{"compound": "fluorinated silicate glass (SiOF) containing 7 at.% F (Si36F8O68 cell)", "system": "reaction Si-F + HBr → Si-Br + HF of one molecule with one Si-F bond, at one 1.59 Å bond picked for a low transition state, with the attacked Si bonded to 1 F and 3 O, and the leaving F to 1 Si", "method": "r2SCAN+rVV10", "remark": "not checked against measurements; the glass is a bond-switching model", "reactant complex energy with respect to the isolated molecule and the empty glass [eV]": -0.26}
{"compound": "SiO2 (amorphous)", "system": "reaction Si-O + HBr → Si-Br + H-O of one molecule with one Si-O bond, at one 1.6 Å bond picked as typical, with the attacked Si bonded to 4 O, and the leaving O to 2 Si at an angle of 165° to the bond", "method": "rev-vdW-DF2 on r2SCAN+rVV10 geometries", "remark": "not checked against measurements; a learned potential made the glass", "reactant complex energy with respect to the isolated molecule and the empty glass [eV]": -0.40}
{"compound": "SiO2 (amorphous, Si:OH = 6:1, model formula Si36O75H6)", "system": "reaction Si-O + H2O → Si-OH + H-O of one molecule with one Si-O bond, at one 1.64 Å bond picked for a low transition state, with the attacked Si bonded to 4 O, and the leaving O to 2 Si at an angle of 120° to the bond", "method": "r2SCAN+rVV10", "remark": "not checked against measurements; the glass is a bond-switching model", "reactant complex energy with respect to the isolated molecule and the empty glass [eV]": -0.58}
{"compound": "MgAl2O4 (amorphous)", "system": "reaction Mg-O + H2O → Mg-OH + H-O of one molecule with one Mg-O bond, at one 2.14 Å bond picked for a low product, with the attacked Mg bonded to 5 O, and the leaving O to 2 Al and 2 Mg at angles of 106°, 116° and 130° to the bond", "method": "rev-vdW-DF2 on r2SCAN+rVV10 geometries", "remark": "not checked against measurements; a learned potential made the glass; other bonds change too; the search is unsure in glasses with a metal; includes a lasting rearrangement of the glass", "reactant complex energy with respect to the isolated molecule and the empty glass [eV]": -0.30}
{"compound": "amorphous silicon nitride with excess silicon and 13 at.% incorporated H (SiN:H, simulated as Si52N56H16)", "system": "reaction Si-N + NH3 → Si-NH2 + H-N of one molecule with one Si-N bond, at one 1.78 Å bond picked for a low transition state, with the attacked Si bonded to 3 N and 1 Si, and the leaving N to 3 Si at angles of 103° and 113° to the bond", "method": "r2SCAN+rVV10", "remark": "not checked against measurements; the glass is a bond-switching model", "reactant complex energy with respect to the isolated molecule and the empty glass [eV]": -0.96}
{"compound": "amorphous TiO2", "system": "reaction Ti-O + NH3 → Ti-NH2 + H-O of one molecule with one Ti-O bond, at one 1.92 Å bond picked as typical, with the attacked Ti bonded to 6 O, and the leaving O to 3 Ti at angles of 97° and 155° to the bond", "method": "r2SCAN+rVV10", "remark": "not checked against measurements; a learned potential made the glass; other bonds change too; the search is unsure in glasses with a metal", "reactant complex energy with respect to the isolated molecule and the empty glass [eV]": 1.54}
{"compound": "SiOₓ glass (x = 1.75, simulated as Si40O70)", "system": "reaction Si-Si + HF → Si-F + H-Si of one molecule with one Si-Si bond, at one 2.32 Å bond picked as typical, with the attacked Si bonded to 3 O and 1 Si, and the leaving Si to 3 O and 1 Si at angles of 104°, 114° and 115° to the bond", "method": "r2SCAN+rVV10", "remark": "not checked against measurements; the glass is a bond-switching model", "reactant complex energy with respect to the isolated molecule and the empty glass [eV]": -0.54}
{"compound": "Si28B6P4O75 glass (a borophosphosilicate with Si, B and P in the atomic proportions 14:3:2)", "system": "reaction P-O + HF → P-F + H-O of one molecule with one P-O bond, at one 1.57 Å bond picked for a low transition state and for a low product, with the attacked P bonded to 4 O, and the leaving O to 1 P and 1 Si at an angle of 151° to the bond", "method": "r2SCAN on r2SCAN+rVV10 geometries", "remark": "not checked against measurements; the glass is a bond-switching model", "reactant complex energy with respect to the isolated molecule and the empty glass [eV]": -0.56}
{"compound": "hydrogenated amorphous silicon-carbon alloy (a-SiC:H) with 42 at.% H (model composition Si40C44H60)", "system": "reaction Si-CH3 + H2 → Si-H + CH4 of one molecule with one Si-CH3 bond, at one 1.89 Å bond picked for a low transition state, with the attacked Si bonded to 3 C and 1 Si, and the leaving C to 3 H and 1 Si at angles of 107°, 107° and 119° to the bond", "method": "r2SCAN+rVV10", "remark": "not checked against measurements; the glass is a bond-switching model", "reactant complex energy with respect to the isolated molecule and the empty glass [eV]": 0.32}
{"compound": "Si2N2O (amorphous)", "system": "reaction Si-O + H2O → Si-OH + H-O of one molecule with one Si-O bond, at one 1.63 Å bond picked for a low transition state, with the attacked Si bonded to 3 O and 1 N, and the leaving O to 2 Si at an angle of 120° to the bond", "method": "PBE0-D3(BJ) on r2SCAN+rVV10 geometries", "remark": "not checked against measurements; a learned potential made the glass", "reactant complex energy with respect to the isolated molecule and the empty glass [eV]": -0.58}
{"compound": "hydrogenated amorphous silicon nitride (a-SiN:H, 20 at.% H, Si44N62H26 supercell)", "system": "reaction Si-H + H2S → Si-SH + H2 of one molecule with one Si-H bond, at one 1.48 Å bond picked for a low product, with the attacked Si bonded to 1 H and 3 N, and the leaving H to 1 Si", "method": "PBE0-D3(BJ) on r2SCAN+rVV10 geometries", "remark": "not checked against measurements; the glass is a bond-switching model", "reactant complex energy with respect to the isolated molecule and the empty glass [eV]": -0.75}
{"compound": "organosilicate glass (SiCOH) with one methyl group to three Si (modelled as Si30C10O55H30)", "system": "reaction Si-O + H2O → Si-OH + H-O of one molecule with one Si-O bond, at one 1.6 Å bond picked as typical, with the attacked Si bonded to 4 O, and the leaving O to 2 Si at an angle of 145° to the bond", "method": "PBE0-D3(BJ) on r2SCAN+rVV10 geometries", "remark": "not checked against measurements; the glass is a bond-switching model", "reactant complex energy with respect to the isolated molecule and the empty glass [eV]": -0.28}
{"compound": "Si32P4O74 supercell representing PSG with Si/P = 8", "system": "reaction P-O + NH3 → P-NH2 + H-O of one molecule with one P-O bond, at one 1.58 Å bond picked for a low transition state, with the attacked P bonded to 4 O, and the leaving O to 2 P at an angle of 132° to the bond", "method": "rev-vdW-DF2 on r2SCAN+rVV10 geometries", "remark": "not checked against measurements; the glass is a bond-switching model; other bonds change too", "reactant complex energy with respect to the isolated molecule and the empty glass [eV]": -0.72}
{"compound": "H-free a-SiO_xC_y with 9 at.% C (cell composition Si42C10O64)", "system": "reaction Si-O + H2 → Si-H + H-O of one molecule with one Si-O bond, at one 1.68 Å bond picked for a low product, with the attacked Si bonded to 3 O and 1 C, and the leaving O to 2 Si at an angle of 125° to the bond", "method": "rev-vdW-DF2 on r2SCAN+rVV10 geometries", "remark": "not checked against measurements; the glass is a bond-switching model", "reactant complex energy with respect to the isolated molecule and the empty glass [eV]": -0.14}
{"compound": "GeSe2 (amorphous)", "system": "reaction Se-Se + HF → Se-F + H-Se of one molecule with one Se-Se bond, at one 2.31 Å bond picked as typical, with the attacked Se bonded to 1 Se and 1 Ge, and the leaving Se to 1 Se and 1 Ge at an angle of 100° to the bond", "method": "r2SCAN on r2SCAN+rVV10 geometries", "remark": "not checked against measurements; a learned potential made the glass", "reactant complex energy with respect to the isolated molecule and the empty glass [eV]": -0.30}
{"compound": "Al2O3 (amorphous)", "system": "reaction Al-O + NH3 → Al-NH2 + H-O of one molecule with one Al-O bond, at one 1.82 Å bond picked as typical, with the attacked Al bonded to 5 O, and the leaving O to 3 Al at angles of 118° and 132° to the bond", "method": "rev-vdW-DF2 on r2SCAN+rVV10 geometries", "remark": "not checked against measurements; a learned potential made the glass; other bonds change too; the search is unsure in glasses with a metal", "reactant complex energy with respect to the isolated molecule and the empty glass [eV]": 2.07}
{"compound": "hydrogenated amorphous silicon carbonitride (SiCN:H) with 39% H (modelled as Si36N22C28H54)", "system": "reaction Si-N + NH3 → Si-NH2 + H-N of one molecule with one Si-N bond, at one 1.72 Å bond picked as typical, with the attacked Si bonded to 3 N and 1 C, and the leaving N to 1 H and 2 Si at angles of 118° and 128° to the bond", "method": "r2SCAN on r2SCAN+rVV10 geometries", "remark": "not checked against measurements; the glass is a bond-switching model", "reactant complex energy with respect to the isolated molecule and the empty glass [eV]": 0.54}
{"compound": "amorphous SiCN:H with a hydrogen content of 21 at.% (simulation cell Si46N32C26H28)", "system": "reaction Si-H + H2O → Si-OH + H2 of one molecule with one Si-H bond, at one 1.46 Å bond picked as typical, with the attacked Si bonded to 1 H and 3 N, and the leaving H to 1 Si", "method": "PBE0-D3(BJ) on r2SCAN+rVV10 geometries", "remark": "not checked against measurements; the glass is a bond-switching model; other bonds change too; this glass's gap and easiest reactions may be those of defects", "reactant complex energy with respect to the isolated molecule and the empty glass [eV]": -0.39}
{"compound": "amorphous H12Si108 (a-Si:H, 10 at.% H)", "system": "reaction Si-Si + NH3 → Si-NH2 + H-Si of one molecule with one Si-Si bond, at one 2.36 Å bond picked as typical, with the attacked Si bonded to 4 Si, and the leaving Si to 4 Si at angles of 88°, 102° and 111° to the bond", "method": "rev-vdW-DF2 on r2SCAN+rVV10 geometries", "remark": "not checked against measurements; a learned potential made the glass; other bonds change too; some cells of the glass have a lower form", "reactant complex energy with respect to the isolated molecule and the empty glass [eV]": 1.24}
{"compound": "trigonally bonded (sp²) a-BN", "system": "reaction B-N + H2 → B-H + H-N of one molecule with one B-N bond, at one 1.46 Å bond picked as typical, with the attacked B bonded to 3 N, and the leaving N to 3 B at angles of 119° and 129° to the bond", "method": "rev-vdW-DF2 on r2SCAN+rVV10 geometries", "remark": "not checked against measurements; the glass is a bond-switching model", "reactant complex energy with respect to the isolated molecule and the empty glass [eV]": -0.18}
{"compound": "organosilicate glass (SiCOH) with 25% of the bridging O atoms replaced by CH2 (Si32C16O48H32 supercell)", "system": "reaction Si-O + HBr → Si-Br + H-O of one molecule with one Si-O bond, at one 1.62 Å bond picked as typical, with the attacked Si bonded to 4 O, and the leaving O to 2 Si at an angle of 144° to the bond", "method": "PBE0-D3(BJ) on r2SCAN+rVV10 geometries", "remark": "not checked against measurements; the glass is a bond-switching model", "reactant complex energy with respect to the isolated molecule and the empty glass [eV]": 0.23}
{"compound": "porous carbon-doped oxide (SiCOH) with a methyl-to-silicon ratio of 2:3 (Si27C18O45H54 supercell)", "system": "reaction Si-CH3 + H2 → Si-H + CH4 of one molecule with one Si-CH3 bond, at one 1.84 Å bond picked as typical, with the attacked Si bonded to 3 O and 1 C, and the leaving C to 3 H and 1 Si at angles of 111°, 111° and 111° to the bond", "method": "PBE0-D3(BJ) on r2SCAN+rVV10 geometries", "remark": "not checked against measurements; the glass is a bond-switching model", "reactant complex energy with respect to the isolated molecule and the empty glass [eV]": -0.10}
{"compound": "Y2Si2O7 (amorphous)", "system": "reaction Si-O + H2O → Si-OH + H-O of one molecule with one Si-O bond, at one 1.64 Å bond picked as typical, with the attacked Si bonded to 4 O, and the leaving O to 1 Si and 2 Y at angles of 97° and 124° to the bond", "method": "r2SCAN on r2SCAN+rVV10 geometries", "remark": "not checked against measurements; a learned potential made the glass; other bonds change too; the search is unsure in glasses with a metal", "reactant complex energy with respect to the isolated molecule and the empty glass [eV]": 0.28}
{"compound": "amorphous SiBCN with 8 at.% H (Si28B24N54C8H10 model)", "system": "reaction Si-N + NH3 → Si-NH2 + H-N of one molecule with one Si-N bond, at one 1.74 Å bond picked as typical, with the attacked Si bonded to 4 N, and the leaving N to 1 B and 2 Si at angles of 116° and 121° to the bond", "method": "PBE0-D3(BJ) on r2SCAN+rVV10 geometries", "remark": "not checked against measurements; the glass is a bond-switching model; other bonds change too; this glass's gap and easiest reactions may be those of defects", "reactant complex energy with respect to the isolated molecule and the empty glass [eV]": 0.17}
{"compound": "amorphous SiOCN with 11 at.% H (Si40O40N18C10H14 model)", "system": "reaction Si-C + H2 → Si-H + H-C of one molecule with one Si-C bond, at one 1.98 Å bond picked for a low transition state, with the attacked Si bonded to 2 O, 1 N and 1 C, and the leaving C to 2 H and 2 Si at angles of 97°, 109° and 140° to the bond", "method": "r2SCAN+rVV10", "remark": "not checked against measurements; the glass is a bond-switching model", "reactant complex energy with respect to the isolated molecule and the empty glass [eV]": -0.12}
{"compound": "MgSiO3 (amorphous)", "system": "reaction Mg-O + HF → Mg-F + H-O of one molecule with one Mg-O bond, at one 2.02 Å bond picked for a low product, with the attacked Mg bonded to 5 O, and the leaving O to 1 Si and 2 Mg at angles of 91° and 137° to the bond", "method": "rev-vdW-DF2 on r2SCAN+rVV10 geometries", "remark": "not checked against measurements; a learned potential made the glass; other bonds change too; the search is unsure in glasses with a metal; counted from a lower form of the glass", "reactant complex energy with respect to the isolated molecule and the empty glass [eV]": -0.97}
{"compound": "Hf2Si2O5N2 (amorphous)", "system": "reaction Hf-N + NH3 → Hf-NH2 + H-N of one molecule with one Hf-N bond, at one 2 Å bond picked as typical, with the attacked Hf bonded to 5 O and 1 N, and the leaving N to 2 Si and 1 Hf at angles of 100° and 139° to the bond", "method": "r2SCAN+rVV10", "remark": "not checked against measurements; a learned potential made the glass; other bonds change too; the search is unsure in glasses with a metal", "reactant complex energy with respect to the isolated molecule and the empty glass [eV]": 0.28}
{"compound": "amorphous SrTiO3", "system": "reaction Ti-O + H2O → Ti-OH + H-O of one molecule with one Ti-O bond, at one 1.8 Å bond picked for a low transition state, with the attacked Ti bonded to 5 O, and the leaving O to 1 Ti and 3 Sr at angles of 100°, 100° and 106° to the bond", "method": "r2SCAN on r2SCAN+rVV10 geometries", "remark": "not checked against measurements; a learned potential made the glass; other bonds change too; the search is unsure in glasses with a metal", "reactant complex energy with respect to the isolated molecule and the empty glass [eV]": -0.69}
{"compound": "LaAlO3 (amorphous)", "system": "reaction La-O + NH3 → La-NH2 + H-O of one molecule with one La-O bond, at one 2.45 Å bond picked as typical, with the attacked La bonded to 6 O, and the leaving O to 1 Al and 3 La at angles of 99°, 112° and 121° to the bond", "method": "r2SCAN on r2SCAN+rVV10 geometries", "remark": "not checked against measurements; a learned potential made the glass; other bonds change too; the search is unsure in glasses with a metal", "reactant complex energy with respect to the isolated molecule and the empty glass [eV]": 2.05}
{"compound": "HfSiO4 (amorphous)", "system": "reaction Si-O + H2 → Si-H + H-O of one molecule with one Si-O bond, at one 1.59 Å bond picked for a low transition state, with the attacked Si bonded to 4 O, and the leaving O to 1 Si and 1 Hf at an angle of 103° to the bond", "method": "r2SCAN+rVV10", "remark": "not checked against measurements; a learned potential made the glass; the search is unsure in glasses with a metal", "reactant complex energy with respect to the isolated molecule and the empty glass [eV]": 0.02}
{"compound": "amorphous La2Si2O7", "system": "reaction La-O + H2O → La-OH + H-O of one molecule with one La-O bond, at one 2.16 Å bond picked for a low transition state, with the attacked La bonded to 6 O, and the leaving O to 3 La at angles of 127° and 138° to the bond", "method": "r2SCAN+rVV10", "remark": "not checked against measurements; a learned potential made the glass; other bonds change too; the search is unsure in glasses with a metal", "reactant complex energy with respect to the isolated molecule and the empty glass [eV]": -1.36}
{"compound": "SiOₓ glass (x = 1.5, simulated as Si44O66)", "system": "reaction Si-Si + H2O → Si-OH + H-Si of one molecule with one Si-Si bond, at one 2.33 Å bond picked as typical, with the attacked Si bonded to 3 O and 1 Si, and the leaving Si to 1 O and 3 Si at angles of 104°, 108° and 114° to the bond", "method": "PBE0-D3(BJ) on r2SCAN+rVV10 geometries", "remark": "not checked against measurements; the glass is a bond-switching model", "reactant complex energy with respect to the isolated molecule and the empty glass [eV]": -0.35}